- Ga4NP3 (R3m), Si substituting for P (site 2 of 3), 1 in 12: rMS-RPBEl (remark: doubtful: it includes the strain energy of another functional's geometry) substitution energy 1.82 eV
- Pd5Ni(101) (P4/mmm), 5.3 Å film: HISS (remark: doubtful: it includes the strain energy of another functional's geometry) surface energy 1.48 J/m²
- KCuS(001) (Pnma), 9.3 Å film: PBEsol+D3 (remark: doubtful: it includes the strain energy of another functional's geometry) surface energy 0.52 J/m²
- Li2AgAsSe2S2 (Fmm2): WC (remark: doubtful: it includes the strain energy of another functional's geometry) energy of mixing from Li2AgAsS4 and Li2AgAsSe4 in the I-42m structure 2.948 meV/atom
- ordered Rb0.8K0.2H(11-20) (R-3m), 8.3 Å film: hybrid DFT (HSE06) ionization potential 3.85 eV
- ordered W0.25Mo0.75S0.5Se1.5 (Pm), neutral point defect V(Se) (site 2 of 6), 24-atom cell, from the pure elements: optB88-vdW (remark: doubtful: it includes the strain energy of another functional's geometry) defect formation energy 2.63 eV
- tin(II) sulfide(010) (P212121), 8.9 Å film: DFT (PBEsol) electron affinity 3.89 eV [experiment: SnS (Pnma): electron affinity = 3.65 eV (single crystal, 300 K, XPS and IPES)]
- Ca6Sn2NF (Fm-3m): PET-MAD-S 1.6 (machine-learned potential) volume 23.5 Å³ per atom